Calculated properties

## Ba2CuGa3Al4 (space group C222)
HSEsol results
electronic DOS in a window of about ±0.4 eV centered on the Fermi energy: 0.290 states/eV per atom

## Ce2CuPtIn (space group Pmc21)
HSE12s results
calculated energy gap: 0.0 eV

## Mg2CoH5 (space group P4/nmm), neutral Mg-on-Co antisite, 32-atom cell, from the pure elements
PET-OMat-S (machine-learned potential) results
defect formation energy: 3.4 eV

## In2Te5(II) (space group C2/c), sheet, 3 layers
MS-PBEl results
ionisation energy: 5.0 eV

## tetragonal V5Cr4Ni (space group #123), (110)-oriented surface, 8.2 Å thin film
vdW-DF3-opt2 results
work function: 5.0 eV

## cubic TiV2Mo (space group #225), (110)-oriented surface, 6.5 Å thin film
HSEsol results
work function: 4.7 eV

## trigonal Ti6Bi2As (space group #157), neutral point defect V_Bi, 27-atom simulation cell
WC results
electronic DOS in a window of about ±0.4 eV centered on the Fermi energy: 1.027 states/eV per atom

## orthorhombic RaBiO2I (space group #63)
DFT-HSE06 results
calculated energy gap: 3.9 eV

## α-Sn (space group Fd-3m), Fe substituting for Sn, 6.25% Fe
DFT-PBEsol results
electronic DOS in a window of about ±0.4 eV centered on the Fermi energy: 0.496 states/eV per atom
M_tot per cell: 3.219 Bohr magnetons
largest atomic spin magnetic moment: 2.755 Bohr magnetons

## tetragonal Mg8Ga (space group #139), point defect Sn_Ga, 1 of 8 replaced
optPBE-vdW results
electronic DOS in a window of about ±0.4 eV centered on the Fermi energy: 0.391 states/eV per atom

## orthorhombic Sr2ZnPAs (space group #36), (100)-oriented surface, 6.3 Å thin film
HISS results
remark: doubtful: it includes the strain energy of another functional's geometry
surface energy: 1.0 J m-2

## RbSb (space group P212121), Pb substituting for Sb (7-fold site), 1 in 16
DFT-PBEsol results
calculated E_gap (HOMO-LUMO): 0.032 eV